compound & symmetry & system & functional & E_f [eV/atom] & experiment \\
\hline
MnTiI2Cl2 & P-3m1 & - & r2SCAN+U+rVV10 & -1.28 & - \\
KSbO2 & C2/c & - & r2SCAN+rVV10 & -1.70 & - \\
PdTa2S6 & C2/m & - & rev-vdW-DF2 & -0.89 & - \\
Be(BF4)F & Pnma & - & DFT (r2SCAN) & -3.22 & - \\
Lu3O3ICl2 & C2/m & - & r2SCAN+rVV10 & -3.25 & - \\
Al2(CN2)3 & Cmmm & - & DFT (PBE) & -0.32 & - \\
HgTe & C2/c & - & DFT (r2SCAN) & -0.16 & HgTe (F-43m): formation enthalpy -0.176 eV/atom (298 K) \\
RbAsO2 & Pbcm & - & DFT (PBE) & -1.51 & - \\
Co2P & Fm-3m & no spin & DFT (r2SCAN) & -0.46 & Co2P (Pnma): formation enthalpy -196 kJ/mol (298 K) \\
Mn4Fe2As3 & Amm2 & - & DFT (PBE) & -0.17 & - \\
YHgSn2 & P4/mmm & - & DFT (r2SCAN) & -0.44 & - \\
Ca2FeNbO6 & P2_1/c & - & DFT (PBE) & -2.53 & - \\
Mo2BC & Cmcm & - & DFT (r2SCAN) & -0.28 & - \\
Fe2NiGa & P4/nmm & - & DFT (PBE) & -0.20 & - \\
ThPa8Co6 & R-3 & - & DFT (r2SCAN) & -0.13 & - \\
Hf2Br3Cl3 & Cm & - & r2SCAN+rVV10 & -1.74 & - \\
Ni3I2O12 & P-3 & - & r2SCAN+U & -0.52 & - \\
CdSO4 & I-4 & - & DFT (r2SCAN) & -1.45 & CdSO4 (Pmn21): formation enthalpy -935 kJ/mol (298 K) \\
ThVN3 & R3c & - & DFT (r2SCAN) & -1.49 & - \\
AgBiOSe & P4/nmm & - & r2SCAN+rVV10 & -0.75 & - \\
Th3Ir4Si4 & Immm & - & DFT (r2SCAN) & -1.16 & - \\
BeGeF4 & R3 & - & HSE06+D3 & -2.62 & - \\
Cr2SnO6 & P4_2/mnm & - & DFT (PBE) & -1.74 & - \\
RbAg2NbS4 & C2/m & - & DFT (r2SCAN) & -0.84 & - \\
Ni3Pt3GeSi2 & P-62m & without spin polarization & DFT (r2SCAN) & -0.51 & - \\
NaLu3ZnO6 & R-3c & - & r2SCANh & -3.04 & - \\
NaRh3O4 & Pm-3n & - & DFT (PBE) & -0.82 & - \\
Mn2Si3 & P-4c2 & - & DFT (r2SCAN) & -0.12 & - \\
SnAs2O7 & P2_12_12_1 & - & r2SCANh & -1.39 & - \\
NaBaO & P4/nmm & - & DFT (r2SCAN) & -1.77 & - \\
K2CuNbSe4 & Fddd & - & r2SCAN+rVV10 & -1.08 & - \\
RbCaScF6 & Ima2 & - & DFT (r2SCAN) & -3.96 & - \\